Crystal & Symmetry & System & Functional & Remark & Result \\
\hline
ZrRu3 & Pm-3m & - & PW91 & - & computed band gap 0.00 eV \\
hexagonal La$_{2}$O$_{3}$ & P$\bar{3}$m1 & uniaxial strain ∥ [0001]: -1.2% & DFT (PBEsol) & - & mean electron effective mass 1.22 electron masses \\
rock salt TaC & - & pressure: 8 GPa & CHGNet 0.3.0 (machine-learned potential) & without LO-TO splitting & highest zone-center phonon frequency 228 cm⁻¹ \\
WIr$_{2}$Ag & P4/mmm & - & PET-MAD-S 1.6 (machine-learned potential) & - & elastic constant C44 114.2 GPa; Poisson's ratio (Hill average) 0.304; longitudinal speed of sound in a polycrystal 4.130 km/s; transverse speed of sound in a polycrystal 2.192 km/s; elastic Debye temperature 293.2 K \\